unmodified rhenium (0001), ordered monolayer of the carboxylic acid C11H5F17O2 (R-COOH → RCOO* + ½ H2, R = 1H,1H,2H,2H-perfluorodecyl), 3.81 molecules per square nanometre, with 1 in the computational cell
functional: BEEF-vdW on rev-vdW-DF2 geometries
remark: this kind of calculation missed its lab check; such changes were mostly too negative
ΔWF upon coating: 0.44 eV

a-InGaO (In:Ga = 1:1), O atom (neighbours Ga at 1.90 Å (which has 4 O), In at 2.05 Å (5 O), In at 2.16 Å (5 O); 2.36 Å from the defect) at interstitial H (charge -1; as H on metal; nearest metals Ga at 1.7 Å, In at 1.9 Å, Ga at 2.9 Å, Ga at 3.0 Å and In at 3.5 Å)
functional: HSE06 on r2SCAN geometries
remark: such values missed their lab check; a learned potential made the glass; usually not the lowest form at this charge
¹⁷O quadrupole coupling constant (C_Q): 5.02 MHz
asymmetry ηQ of the quadrupole coupling tensor: 0.27

amorphous Ga2O3, O atom (bonded to 3 Ga at 1.87 to 1.93 Å) (the 2nd highest in coupling of 3 such), defect-free, quenched sample 8
functional: r2SCAN with semicore states
remark: such values missed their lab check; a learned potential made the glass
¹⁷O quadrupole coupling constant (C_Q): 3.59 MHz

interstitial O near the interface of amorphous ZrO2 on amorphous SiO2, 0.6 Å into the amorphous ZrO2 from interface 1, bonded to 2 O at charge +2, bonded to 2 Si + 1 Zr at charge -2
functional: HISS
remark: one site in one model; a metastable level in HSE06; includes a wider rearrangement of the stack; the defect moves or rebonds away from this site; not converged with the cell's size; an unsure charge correction; its depth differs with its charge; the same calculation in HSE06 missed its lab check
trap energy ET − EV for the -1/-2 transition, with respect to the a-ZrO₂ valence band: 1.47 eV

In in place of one Si atom 2.6 Å below the Si/Ti-terminated Ti5Si3(0001) surface
functional: RPBE on rescaled rev-vdW-DF2 geometries
remark: the same calculation in rev-vdW-DF2 missed its lab check on pure metals
substitution energy of In for Si (In referenced to gas-phase InH₃ minus 3/2 H₂, Si to solid Si): 0.54 eV

hydrogen interstitial (H_i) in a-In-Sn-Zn-O with In:Sn:Zn = 1:1:1, EF − E_CBM = 0, Δμ = 0 with respect to ½H₂
functional: DD-PBE0
remark: a learned potential made the glass; the activation energy is too high, to judge by measurements on In-Ga-Zn oxides
spread (σ) between samples of the lowest formation energy plus long-range migration barrier, charge +1: 0.11 eV

bare (101̄0) surface of GaN, ordered monolayer of the thiol C7H8S (R-SH → RS* + H*, R = benzyl, H* on a surface anion)
functional: optB88-vdW on rev-vdW-DF2 geometries
remark: this kind of calculation missed its lab check
grafting density σ with minimum energy per molecule (σ = 2.43, 3.04 or 4.06): 2.43 molecules/nm²

a-InGaO (In:Ga = 2:1), O atom (bonded to 3 In and 1 Ga; 2.80 Å from the defect) at an O vacancy (charge +2; the missing O was bonded to 2 In and 1 Ga; nearest metals In at 2.0 Å, In at 2.1 Å, Ga at 2.4 Å, In at 2.9 Å and Ga at 3.4 Å)
functional: HSE06 on r2SCAN geometries
remark: such values missed their lab check; a learned potential made the glass; includes a lasting rearrangement of the glass
¹⁷O quadrupole coupling constant (C_Q): -3.14 MHz

the gas-phase ligand exchange RhHCl2 + AlH3 → RhH2Cl + AlH2Cl
functional: ωB97M-V//ωB97X-D3(BJ)
remark: not checked against measurements
298 K reaction enthalpy: -140.6 kJ/mol
ΔG_rxn (100 °C, 1 bar): -140.8 kJ/mol
ΔG_rxn (200 °C, 1 bar): -141.3 kJ/mol
ΔG_rxn (300 °C, 1 bar): -141.8 kJ/mol
ΔG_rxn (400 °C, 1 bar): -142.3 kJ/mol

the seventh intermediate in the aqueous cleavage of the Si-O bond of Si(NH2)2(OH)-OSiH3 (a cluster model of silicon oxynitride) by H3PO4 with H3O⁺, 3 further explicit waters, etchant at 1 mol/L, its parts already together, associative path; at this point: adduct
functional: B3LYP-D4/C-PCM
distance between the central Si and the leaving O: 1.877 angstrom

a-InZnO (In:Zn = 1:5), Zn atom (bonded to 4 O; 3.48 Å from the defect) at an O vacancy (charge 0; the missing O was bonded to 4 Zn; nearest metals Zn at 1.7 Å, Zn at 1.8 Å, Zn at 1.9 Å, Zn at 2.1 Å and Zn at 3.2 Å)
functional: r2SCAN
remark: such values missed their lab check; a learned potential made the glass; it may ionize in a larger cell
⁶⁷Zn NMR quadrupolar coupling parameter C_Q: -15.9 MHz
asymmetry ηQ of the quadrupole coupling tensor: 0.56

initially pristine α-Al₂O₃(11̄02) after substitution of 2 F for each of 8.2 O atoms per nm², 1.22 nm² surface cell
functional: rev-vdW-DF2//r2SCAN+rVV10
remark: a rebuilt layer, which a real surface needn't reach
modification-induced vacuum level shift, measured against the potential deep inside the slab: 2.06 eV

Zn₂SnO₄ (P₄₁₂₂) doped to 3.1×10²¹ cm⁻³ with Ti on the Zn sublattice (12.5% of sites), neutral dopant in a periodic supercell, site coordinated by 6 O, undoped r2SCAN lattice parameters, without SOC
functional: HSE06 on r2SCAN geometries
remark: not checked against measurements
electron Fermi energy (EF − Ec) from the unperturbed host band structure at the same carrier concentration: 1.938 eV
N(EF) of the undoped host with rigid bands filled to the same electron concentration: 3.4e+21 per eV per cm³

Zn substituting for Ni in amorphous Ni₅₅W₄₅, unweighted average over sites
functional: PBEsol on r2SCAN geometries
remark: not checked against measurements; a learned potential made the glass; some hops end in hardly any well; only 1 site gave a value; sites were chosen for an easy hop of the host's atom
Em (hop into adjacent Ni vacancy): 1.74 eV

short-circuited Mo(110)/wurtzite Al₀.₆₇Sc₀.₃₃N(0001)/Mo(110) capacitor, 8 cation planes thick, ordered alloy with zigzag chains of the rarer cation, bcc Mo strained to fit the film, abrupt single-domain model, with Ru in place of the metal of the electrode's first plane at its top interface, polarized toward the top interface
functional: HSE06 band edges on the r2SCAN+rVV10 line-up
remark: this method missed its lab check; an electrode reconstructed
n-type Schottky barrier with polarisation pointing away from the interface: 1.39 eV
n-type Schottky barrier with polarisation pointing towards the interface: 1.64 eV
hole barrier height for polarization directed away from the interface: 2.86 eV
depth of the valence-band maximum below the electrode Fermi level (P toward the interface): 2.61 eV

CoSi (P2₁3), freestanding (111) thin film (t = 0.76 nm), asymmetric 12-layer slab, Co-terminated top cut 0.71 Å above the underlying Si layer, ordered Cl adlayer of 3 atoms nm⁻² on top, 300 K, transport direction [101̄]
functional: r2SCAN
remark: not checked against measurements; magnetic here, unlike the bulk, perhaps spuriously; functionals differ widely on its moments
Sharvin conductance per unit width: 1.66 G₀/nm
ballistic conductance normalised to cross-sectional area: 0.170 ×10¹⁵ S/m²
ballistic conductance per area normalized to the bulk value: 2.58
CRTA conductivity divided by the bulk value at identical τ: 3.47
G↑/(G↑ + G↓) in the ballistic limit (↑ = majority spin): 98 %
G_bal/G_bal,clean along the same crystal direction: 0.927

aqueous cleavage of the Sn-O bond of Sn(CH3)2(OH)-OSn(OH)2CH3 (a cluster model of a tin-oxo resist) by acid hydrolysis with H3O⁺, 3 additional explicit water molecules, 1 M etchant, hydrolysis
functional: ωB97M-V/SMD//B3LYP-D4
remark: this method missed its lab check; the change with temperature is unreliable; rough, as its top isn't a saddle; the metal has fewer neighbors than in many solids, so may react far more easily than its film; the metal may hold too few waters; ωB97M-V's barriers on metals are below measured ones; forms with a further bridge, which can be much lower, were left out
largest free energy barrier at 80 °C measured from the reactants or any preceding minimum: 31.2 kJ/mol
lg(k/s⁻¹) per bond from Eyring theory at 80 °C and c(etchant) = 1 mol/L: 8.3
largest free energy barrier at 160 °C measured from the reactants or any preceding minimum: 30.7 kJ/mol
lg(k/s⁻¹) per bond from Eyring theory at 160 °C and c(etchant) = 1 mol/L: 9.3

a-In₂O₃, H atom (neighbours In at 1.87 Å (which has 3 O), In at 2.04 Å (5 O), In at 2.41 Å (4 O); nearest O at 2.75 and 2.86 Å) at an O vacancy holding two H (charge 0; as two H on metals; the missing O was bonded to 4 In; nearest metals In at 2.1 Å, In at 2.2 Å, In at 2.4 Å, In at 2.9 Å and In at 3.9 Å)
functional: HSE06 on r2SCAN geometries
remark: such values missed their lab check, which had only other elements; a learned potential made the glass
²H quadrupole coupling constant C_Q: 0.041 MHz
asymmetry ηQ of the quadrupole coupling tensor: 0.60

BN (F4̄3m), complex of a beryllium dopant on a boron site and a beryllium dopant on a boron site (Be_B–Be_B), ground-state configuration in each charge state
functional: HSE06
remark: the pair may not be bound; not checked against measurements
relaxation volume (charge state -2, electron reservoir at the VBM): 5.8 Å3
trace of the relaxation volume tensor for q = -2, EF at the CBM: 4.7 Å3
(dE_f/dε_∥)_min over orientations, (001) biaxial strain, tension positive, q = -2, EF = E_VBM: -236 meV/%
biaxial strain coefficient of the defect formation energy ((001) plane, tensile positive), highest value over all orientations, charge state -2, Fermi energy at the valence-band edge: -212 meV/%
strain derivative of the defect formation energy for uniaxial stress along [110] (tensile strain positive), charge state -2, EF at the VBM, minimum over defect orientations: -119 meV/%
max. dE_f/dε over orientations (uniaxial stress ∥ [110], tensile ε > 0, q = -2, EF = E_VBM): -100 meV/%

α-PbO₂-type TiO₂ co-doped with 1 W on Ti sites and 2 N on O sites in 16 formula units, relaxed to zero stress, lowest-energy configuration sampled
functional: PBEsol
remark: the same calculation in r2SCAN+rVV10 missed its lab check; these methods wrongly put other TiO2 phases below rutile; the α-PbO2-type cell's phonons weren't tested
ΔE vs. rutile: -15.6 meV per formula unit

single quintuple layer of Al₂Se₂Te in the α-In₂Se₃ type with Se-Al-Se-Al-Te atomic sheets from the bottom, uniform P reversal, clamped lattice, polar form defined by the fourfold metal at the bottom
functional: r2SCAN
remark: not checked against measurements
ΔEsw from the polar form: 235.74 meV per 5-atom cell
ΔEsw back from the reversed form: 155.46 meV per 5-atom cell

A-type La₂O₃, carbon dopant on an oxygen site (C_O), N↑ − N↓ equivalent to 1 μB at q = +3 and 2 μB at q = +2, higher-lying local minimum at q = +3
functional: r2SCAN + one-dimensional multiphonon theory with HSE06 coupling
remark: one charge is never the lowest (negative U); other routes probably dominate; such values missed their lab check badly, and real capture can be far faster
electron capture cross section by direct multiphonon emission at room temperature for the defect in charge state +3: 1.3e-23 cm²

amorphous InGaZnO4 of low density (5.24 g/cm³), In atom (with a share of the trapped electrons; neighbours O at 2.12, 2.12, 2.16 and 2.50 Å; nearest metal Zn at 2.69 Å; 1.7 Å from the defect) at an O vacancy with one H 2.5 Å away (charge -1; as H on metal; the missing O was bonded to 2 In and 2 Zn; the metals nearest to the vacant site are In at 1.7 Å, Zn at 1.8 Å, In at 2.1 Å, Zn at 2.3 Å and Ga at 3.4 Å)
functional: r2SCAN ΔSCF
remark: not checked against measurements; a learned potential made the glass; it may ionize in a larger cell; metals trap two of the electrons, and in HSE06 such forms are almost never as stable as charge +1; without the cell's charged background, about 0.2 eV higher per unit of positive charge
In 3d chemical shift in binding energy, referenced to the average of all In sites in the defect-free film: -0.75 eV

the aqueous reaction HCl + Ge(OH)(GeH3)2(OGeH3) → GeH3(OH) + GeCl(OH)(GeH3)2, undissociated molecules at 1 mol/L in pure water, no explicit solvent
functional: PBE0-D3(BJ)/SMD//B3LYP-D4
remark: checked against only a few measurements
ΔG at 25 °C: -57.6 kJ/mol